Simulation summary

lanthanum-doped wurtzite Al0.83Sc0.17N (12.5% of cation sites), unstressed, disorder represented by a single Al34Sc8La6N48 quasirandom cell by r²SCAN+rVV10 (remark: not checked against measurements) -> lattice constant a 3.295 Å, unit-cell parameter c 5.132 Å
amorphous multicomponent oxide with In, Ga and Zn cations in a mole ratio of 1:3:2, O atom (bonded to 2 Ga and 2 Zn; 2.69 Å from the defect) at interstitial H (charge +1; as a hydroxyl; nearest metals Zn at 2.5 Å, In at 2.5 Å, Ga at 2.5 Å, Zn at 2.6 Å and In at 2.7 Å) by HSE06 on r²SCAN geometries (remark: such values missed their lab check; a learned potential made the glass) -> ¹⁷O QCC (C_Q) -1.86 MHz
amorphous In-Ga-Zn oxide (In:Ga:Zn = 2:3:1), Zn atom (bonded to 3 O and 1 H; to 4 O without the defect; 1.70 Å from the defect) at an O vacancy holding two H (charge 0; as two H on metals; the missing O was bonded to 1 In and 2 Ga; nearest metals Ga at 1.8 Å, In at 2.1 Å, Ga at 2.5 Å, Zn at 3.3 Å and Ga at 3.4 Å) by HSE06 on r²SCAN geometries (remark: such values missed their lab check; a learned potential made the glass) -> QCC C_Q for Zn-67 19.7 MHz
RuAl in Pm-3m, #221, step along [1-10] on the (110) surface, single-height step on vicinal (2 2 -1) with 6.0 Å wide terraces, no reconstruction, PBEsol lowest-energy edge at midpoint chemical potentials, minimum coordination number 7 at Al, 0.5 extra Al atoms per repeat unit with respect to the bulk and terraces, at the Al site with coordination number 7 within 3.09 Å by PBEsol -> z − z_bulk (z along the outward normal of the vicinal surface) -0.15 Å, average bond length change relative to bulk -2.6 %
amorphous In-Ga-O with In:Ga = 1:1, O atom (bonded to 2 In and 1 Ga; 3.20 Å from the defect) at an O vacancy (charge 0; the missing O was bonded to 1 In and 3 Ga; nearest metals In at 1.5 Å, Ga at 1.6 Å, Ga at 2.7 Å, Ga at 2.7 Å and Ga at 3.1 Å) by LAK on r²SCAN geometries (remark: such values missed their lab check; a learned potential made the glass; includes a lasting rearrangement of the glass) -> ¹⁷O QCC (C_Q) 5.74 MHz
aqueous [Cr(NH3)5(H2O)]³⁺ ion, octahedral, spin multiplicity 4 by B3LYP-D4/C-PCM with no outer waters -> highest harmonic vibrational frequency 3796 cm-1
silanol-terminated SiO2 (α-cristobalite, (101) face) with 4.9 single ≡Si–OH sites per nm², Ga atom (in C4H10Ga; bonded to 2 C, and to 2 O of the surface) of the adsorbed product of the step O-H* + GaEt3 → O-GaEt2* + C2H6, at a coverage of 0.61/nm² by r²SCAN on r²SCAN+rVV10 geometries (remark: the product may have lower forms) -> ground-state partial charge on Ga from Bader analysis 1.44 e, Bader charge of Ga with the core hole (hole charge included) 1.73 e, increase in the adsorbate's Bader electron population with the core hole (an overestimate of the charge transfer) 0.20
beta-Ga2O3 in C2/m, vacancy of Ga, charge +2, spin 3/2, on the Ga site with 4 O at a mean 1.84 Å, about C1 symmetry, nucleus: O with 2 Ga at 1.98 to 2.00 Å, with the most spin by HSE06 (remark: a lower, rearranged state exists; the state is in doubt; the ground state is unsure) -> principal component of A(¹⁷O) with the smallest absolute value 30.2 MHz, ¹⁷O A-tensor eigenvalue of intermediate magnitude 30.9 MHz, largest-magnitude principal value of the ¹⁷O hyperfine tensor -106 MHz, A_iso^core(¹⁷O) 39.0 MHz
trivalent germanium defect (bonded to two Ge and one O) capped with Cl near the (001) Ge/HfO2 interface, bottom interface Ge(001)/HfO2, no. 2, 0.3 Å on the Ge side by r2SCAN (remark: one site in one model; the site was built around H, so may be tight; a lower structure may be missing; not checked against measurements) -> binding energy of Cl relative to a free Cl atom (positive if bound), charge state 0 before and after binding 2.39 eV, dissociation energy to release a free Cl atom with the Fermi level at the VBM of Ge (positive if bound) 2.24 eV, energy required to remove Cl as a free atom with EF at the center of the Ge bandgap 2.11 eV, binding energy Eb with respect to a free Cl atom (EF at the Ge CBM, Eb > 0 if bound) 1.98 eV
hydrogen-terminated Si(001)-2×1 surface, reaction SiHCl3(g) + H* → SiHCl2* + HCl(g) (exchange with a surface group; the two bonds swap partners) at a surface Ge atom next to Ge, 2.36 nm² surface cell by transition-state theory on ωB97M-V//r²SCAN+rVV10 with a CCSD(T) cluster correction (remark: not checked against measurements) -> log k (base 10, s⁻¹) referenced to the adsorbed state, T = 800 °C 3.4, log k (base 10, s⁻¹) referenced to the adsorbed state, T = 1000 °C 4.9
gaseous Sb(NH2)2, name: diamidoantimony by ωB97X-D3(BJ) -> r(Sb-N) (center to ligand) 2.021 Å, N–Sb–N valence angle 89 deg
cubic GaAs, As vacancy defect, charge +2, spin 1/2, about C3v symmetry, nucleus: As with 4 Ga at 2.41 to 2.48 Å, 2.41 Å from the atom with the most spin, mean of 3 alike by HSE06 (remark: this charge is never the stable one) -> ⁷⁵As NQCC 38.7 MHz, η_EFG 0.21, Voronoi atomic spin population ρ 0.016 electrons, p-projected spin magnetization within the atom's PAW sphere 0.006 electrons, integrated d spin density inside the atomic PAW sphere 0.001 electrons
B1 MgO, As at the O position, charge state +1, 2 unpaired electrons, free-carrier scattering neglected, defect concentration 1 × 10²⁰ cm⁻³, T = 300 K, RTA by PBEsol (partly with r²SCAN force constants) + T-matrix and Boltzmann transport (remark: the same calculation in r2SCAN missed its lab check on dopants that give free carriers; the defect's scattering is probably a little low; leaves out scattering by the defect's spin or reorientation) -> frequency up to which the spectral thermal conductivity integrates to 50% of κ_lat 5.5 THz, cutoff phonon mean free path for 50% accumulation of κ_lat 23 nm
bare Ru(0001) versus amorphous HfO2 with 6.7 OH per nm², initial uptake of dichlorobis(cyclopentadienyl)hafnium after the inhibitor (dimethylamino)trimethylsilane (100 Pa; a layer with a one-molecule gap in each cell wherever it stays), precursor at 10 Pa by transition-state theory on optB88-vdW//r²SCAN+rVV10 (no better than guessing on published processes) (remark: r2SCAN+rVV10 missed its lab check on sticking probabilities; first steps on ideal surfaces, not a film's selectivity; one patch of a glass that a learned potential made; the limits are for a further step that takes 1 s or no time; this approach missed its lab check on selectivity; uptake on HfO2 is rough; uptake on Ru(0001) is rough) -> lower limit of log10 of the uptake-rate ratio Ru(0001)/HfO2 at 150 °C -0.1, lower limit of log10 of the uptake-rate ratio Ru(0001)/HfO2 at 250 °C 4.3, upper limit of log10 of the uptake rate on Ru(0001) over that on HfO2 at 150 °C 7.9, upper limit of log10 of the uptake rate on Ru(0001) over that on HfO2 at 250 °C 7.3
aqueous-phase [Zn(C8H4O4)(H2O)5], octahedral, singlet, ligand bound by 1 carboxyl O; ligand, in any protonation state: phthalate by ωB97M-V/SMD//B3LYP-D4 with 12 explicit outer waters -> net intrinsic atomic orbital charge of the outer-sphere water molecules 0.03 e
isolated neutral Co–Lu atom pair, lowest-energy electronic solution found, classical scattering integral over the repulsive part of the pair potential, energy as ECM by scalar-relativistic CCSD(T) (remark: not checked against measurements; less sure, as one determinant describes the pair poorly) -> diffusion cross section at 100 eV 3.82 Å², diffusion cross section at 300 eV 2.54 Å²
amorphous Ga-Zn-O with Ga:Zn = 5:1, O atom (bonded to 2 Ga and 1 Zn; 3.50 Å from the defect) at an O vacancy (charge +2; the missing O was bonded to 3 Ga; nearest metals Ga at 2.3 Å, Ga at 2.3 Å, Ga at 2.6 Å, Ga at 2.8 Å and Ga at 3.5 Å) by LAK on r²SCAN geometries (remark: such values missed their lab check; a learned potential made the glass) -> ¹⁷O QCC (C_Q) 5.45 MHz
the second transition state in the aqueous cleavage of the Si-O bond of Si(OSiH3)2(NH2)-OSiH3 (a cluster model of silicon oxynitride) by water (helped by H3PO4), 3 further explicit waters, etchant at 1 mol/L, associative path; at this point: H transfer by B3LYP-D4/C-PCM -> Si–O_LG distance (LG: leaving group) 1.653 Å, imaginary frequency (absolute value) 620 cm-1
Ti segregant at the N-terminated Ru(0001)/TiN(111) coincidence interface, 1 solute per 1.01 nm², 16:13 surface unit cell match, twist angle 13.9°, TiN strain 0.3% and 0.3% by RPBE (remark: not checked against measurements; an idealized interface, with no sites tried inside the TiN) -> solute segregation energy to the lowest-energy site from a substitutional site in bulk Ru (negative if bound) -2.07 eV
Ga(PH3)⁺ + H + 2e⁻ channel in electron ionization of gaseous GaH(PH3) by B2GP-PLYP-D3(BJ)//ωB97X-D3(BJ) (remark: not checked against measurements) -> thermochemical onset at 0 K 8.01 eV
Rh–ring bond cleavage in Rh(cyclo[CCHCHCHCH])(CO)2* on Rh(211) to give adsorbed Rh(CO)2 and adsorbed cyclo[CCHCHCHCH] by r²SCAN+rVV10//rev-vdW-DF2 (remark: this method puts whole depositions too far uphill; the slab's lower magnetic state isn't used) -> ΔEr (each adsorbed species calculated separately) -0.35 eV
bond scission of adsorbed CCCHCHO that gives CHCHCC* and O* on copper (111) by r²SCAN+rVV10//rev-vdW-DF2 (remark: the same calculation in rev-vdW-DF2 missed its lab check) -> energy barrier for the surface reaction from the adsorbed initial state 1.77 eV
gas-phase DEA reaction CrOF + e⁻ → CrF⁻ + O by CCSD(T)//ωB97X-D3(BJ) (remark: not checked against measurements; some of this molecule's thresholds have a large triples correction) -> thermochemical onset at 0 K 4.41 eV
O3 adsorbed on bare Co(0001), coverage 1.19 per nm², reacted: split into 3 × O (on Co), 2 O-O bonds opened by vdW-DF2 (remark: the same calculation in r2SCAN+rVV10 missed its lab check; other products may be lower) -> E_ads for reactive adsorption from the gas phase (negative if exothermic) -9.14 eV